{"compound": "interstitial C at the asymmetric Σ51 (1 -4 0)/(-10 -2 7) GB (48.9°) in bcc Mo", "system": "site ranked 50 of 123 from the most stable by a learned potential, 0.81 solute atoms per nm²", "method": "GGA-PBEsol", "remark": "not checked against measurements", "solute segregation energy with respect to the most stable solute site in bulk Mo (negative for attraction) [eV]": -1.19}